Formula	System	Functional	Remark	Result
diffusion of the Al self-interstitial along the Σ11 (113)[1-10] symmetric tilt grain boundary in L12 Al3Sc	-	RPBE	not checked against measurements	migration energy along [1-10] 0.74 eV; migration energy along [33-2] 0.78 eV; lowest-direction migration energy relative to bulk 0.68 eV; migration barrier in the easiest direction minus the bulk's, plus the segregation energy -0.79 eV
ReOCl3⁻(g) → ReCl3⁻(g) + O(g)	-	ωB97M-V//ωB97X-D3(BJ)	not checked against measurements; a ground state's spin is unsure	ΔE of dissociation at 0 K 6.43 eV
polar orthorhombic (Pca21) ZrO2 with Er on 6.25% of the cation sites and compensating vacancies on 1.56% of the O sites	(001) film at 0% biaxial strain, one quasi-random Zr30Er2O63 cell	PBEsol	not checked against measurements	lattice constant a 5.265 Å; unit-cell edge b 5.064 Å; c-axis lattice parameter 5.098 Å
amorphous In-Zn-O with In:Zn = 1:2	Zn atom (bonded to 5 O; 3.29 Å from the defect) at interstitial H (charge +1; as a hydroxyl; nearest metals Zn at 2.5 Å, Zn at 2.6 Å, In at 2.6 Å, In at 2.6 Å and Zn at 2.8 Å)	r2SCAN	such values missed their lab check; a learned potential made the glass	⁶⁷Zn quadrupolar coupling constant C_Q -17.6 MHz; quadrupole asymmetry parameter η 0.17
CH2CCHCH* → C2H2* + CH2C* on Ir(111)	-	r²SCAN+rVV10//rev-vdW-DF2	not checked against measurements	reaction energy at infinite separation of the adsorbed species -0.31 eV
amorphous Al2O3 on amorphous SiO2	Al atom (bonded to 4 O at 1.70 to 1.85 Å; 2.9 Å from the defect's centre; 3.1 Å into the amorphous Al2O3 from the interface) at an O vacancy with added H (charge +3; 1.9 Å into the amorphous Al2O3 from the interface) in a stack	HSE06 ΔSCF	atoms' shifts narrowly missed their lab check; one small model of the interface; includes a wider rearrangement of the stack; atoms move off their sites; the passivant doesn't stay bonded at the defect; the frozen core made Al's shifts 12% off in test molecules	Al 2p binding energy shift with respect to the same atom without the defect 1.62 eV
Si52N56H16 model of Si-rich a-SiN:H with 13% hydrogen content	reaction Si-N + H2O → Si-OH + H-N of one molecule with one Si-N bond, mean over 3 typical bonds	PBE0-D3(BJ) on r²SCAN+rVV10 geometries	the same calculation in r2SCAN+rVV10 missed its lab check on reaction energies; the glass is a bond-switching model; many such bonds gave no path; at some sites the attacked bond doesn't fully break	E(product) − E(empty glass) − E(free molecule) 0.54 eV
polar orthorhombic (Pca21) ZrO2 with Sb on 6.25% of the cation sites and compensating vacancies on 1.56% of the O sites	stress-free, one quasi-random Zr30Sb2O63 cell, uniform polarization reversal through the tetragonal structure	r2SCAN	the same calculation in r2SCAN+rVV10 missed its lab check; real films switch at far lower fields	intrinsic coercive field for forward switching, from the steepest slope of the energy path 16.3 MV/cm; intrinsic coercive field from the maximum slope of the switching path, backward 6.5 MV/cm